Simulation summary

formula	case	functional	remark	E$_{CBM}$ - E(+1/−1) [eV]	depth of the ε(+1/-1) transition level below the CBM, after any downhill hop at each charge [eV]
interstitial H in amorphous InGaZnO4 of low density (4.75 g/cm³)	mean over sites	r²SCAN	a learned potential made the glass; not checked against measurements; the RPA puts such levels lower in energy; some of its traps are shallow in r2SCAN, and may ionise in a larger cell	-0.49	-0.49